First-principles data

the gas-phase dissociation RhF(NH2)⁺ → Rh(NH2)⁺ + F; ωB97M-V//ωB97X-D3(BJ) (remark: not checked against measurements; a ground state's spin is unsure); reaction energy for dissociation at 0 K: 2.54 eV
the reaction cyclo[C(C(CH2)2)CH(O)CHC(C)CHCH]* + O* → cyclo[C(C(CH)(CH2))CH(O)CHC(C)CHCH]* + OH* on Ru(0001); r²SCAN+rVV10//rev-vdW-DF2 (remark: not checked against measurements); Δ_rE for separately adsorbed species: 1.04 eV
gas-phase reaction ZnMe(CF3) → ZnMe + CF3; ωB97M-V//PBE0-D3(BJ) (remark: this method missed its lab check); bond dissociation energy at 298 K (as an enthalpy): 317.5 kJ mol⁻¹; ΔG (298 K, 1 bar): 271 kJ mol⁻¹; ΔG (500 K, 1 bar): 238 kJ mol⁻¹; ΔG (700 K, 1 bar): 205 kJ mol⁻¹
gas-phase reaction Cu(hfac)(OH2) → Cu(hfac) + H2O, hfac: hexafluoroacetylacetonato; a collision-limit estimate on r²SCAN-D4//PBE0-D3(BJ) (remark: not checked against measurements); upper bound on log10(k∞/s⁻¹) at 200 °C: 6.2; upper bound on log10(k∞/s⁻¹) at 300 °C: 8.0; upper bound on log10(k∞/s⁻¹) at 400 °C: 9.3